With ωB97X-D3(BJ), we obtain for gaseous TeH(SH)⁺ (doublet, cation of: hydrido(sulfanyl)tellurium) a zero-point energy E_ZP of 0.452 eV.

With vdW-DF2, we obtain for Ti(NMe2)4 adsorbed on bare CoSi2(111), ending in a Si-Co-Si trilayer (non-dissociative adsorption, θ = 0.91 nm⁻²) (remark: not checked against measurements) an E_ads (negative for stable adsorption) of -0.76 eV.

Calculations on Ga on Si's site next to a vacancy of Si in diamond cubic Si in Fd-3m (charge 0, spin 1/2, about Cs symmetry, nucleus: Si with 4 Si at 2.36 Å, 3.83 Å from the atom with the most spin) with PBEsol on HSE06 geometries yield a net spin within the atom's Voronoi cell of 0.031 electrons.

Calculations on Re on Al's site in wurtzite AlN in P63mc with HSE06 (remark: spin-orbit coupling matters here, and is left out; less sure for a partly filled d or f shell; a charge may not be stable; the host's gap may be too narrow) yield a (+4/+3) transition level above the valence band of 0.13 eV and a (+4/+3) transition level below the conduction band of 5.47 eV.

With r2SCAN, we obtain for off-center O on the Ni site in Ni₂Al₃ in P3̄m1 (remark: not checked against measurements) a ΔE_f relative to the most stable O site (Ni-rich limit set by E_f = 0 for a native defect) of 0.00 eV, a ΔE_f relative to the most stable O site (Al-rich limit set by E_f = 0 for a native defect) of 0.00 eV and a defect formation energy relative to the lowest-energy O site, with chemical potentials halfway between their extremes of 0.00 eV.

With harmonic transition-state theory on RPBE//rev-vdW-DF2, we obtain for CH₃I(ads) → CH₃(ads) + I(ads) on TiSi(210) (Si termination, b < c < a setting) a log10 k_f(200 °C) in s⁻¹ of 2.6, a log10 k_f(300 °C) in s⁻¹ of 4.3, a log10 k_f(400 °C) in s⁻¹ of 5.5, a log10 of the reverse rate coefficient in s⁻¹ per surface site at 300 °C, for unit coverages of the reacting species of 0.5 and a log10 of the reactive uptake coefficient per gas-surface collision at T = 300 °C of -8.6.

Calculations on the Ru + Pb system (two neutral atoms in free space) (vs. E_cm, classical scattering on the repulsive part of V(r), lowest state found) with scalar-relativistic r2SCAN (remark: not checked against measurements) yield a momentum-transfer cross section at 100 eV of 5.69 Å², a momentum-transfer cross section at 300 eV of 3.70 Å², a momentum-transfer cross section at 1000 eV of 2.12 Å² and a momentum-transfer cross section at 3000 eV of 1.19 Å².

With transition-state theory on optB88-vdW//r2SCAN+rVV10, we obtain for MoO2Cl2 adsorbed on a full inhibitor layer of butylphosphonic acid (bound by BuPO3H2 + OH* → PC4H10O3* + H2O; 0.7 per nm²) on methylated amorphous SiO₂ with 2.8 Si-CH₃/nm² and 1.4 OH/nm² (model of SiOCH) (1.45 nm² supercell, gas pressure 10 Pa) (remark: not checked against measurements; one patch of a glass that a learned potential made; the slab may have a lower form; with estimated vibrations) a log₁₀ of the equilibrium fractional surface coverage of the undissociated molecule at 400 °C, reactions excluded of -6.9.

Calculations on one hafnium atom on an unsupported 1H-phase MoSe₂ monolayer with one selenium vacancy on the upper side with HSE06+rVV10 on r2SCAN+rVV10 geometries (remark: the same calculation in r2SCAN+rVV10 missed its lab check; the highest hop lies on one face, not in the crossing) yield a saddle-point energy for passing through, measured from the free-atom limit of -2.95 eV and a transition-state energy of through-layer migration, adatom on the pristine layer as reference of -0.74 eV.

With optB88-vdW//r2SCAN+rVV10, we obtain for the reaction RuO4 → RuO4* (between the inhibitors) at a full inhibitor layer of hexafluoroacetylacetone (enol) (bound by Hhfac → C5HO2F6* + ½ H2; 2.5 per nm²) on bare Ru(0001) slab (surface cell area 1.57 nm²) (remark: not checked against measurements) a reaction energy before product desorption, relative to the separated reactants of -2.79 eV.

Calculations on an O atom (bonded to 2 In and 2 Zn; 2.77 Å from the defect) at an O vacancy holding two H (charge 0; as two H on metals; the missing O was bonded to 2 In, 1 Ga and 1 Zn; nearest metals Zn at 2.0 Å, Ga at 2.4 Å, In at 2.5 Å, In at 2.5 Å and Ga at 3.3 Å) in underdense amorphous InGaZnO₄ of density 4.75 g/cm³ with LAK on r2SCAN geometries (remark: such values missed their lab check; a learned potential made the glass) yield a ¹⁷O QCC (C_Q) of -3.08 MHz.

Calculations on the gas-phase reaction LaCl3(C2H4) → LaCl3 + C2H4 with a collision-limit estimate on ωB97M-V//PBE0-D3(BJ) (remark: not checked against measurements) yield an upper limit of log10 k∞ (k∞ in s⁻¹) at 200 °C of 9.2, an upper limit of log10 k∞ (k∞ in s⁻¹) at 300 °C of 10.4 and an upper limit of log10 k∞ (k∞ in s⁻¹) at 400 °C of 11.2.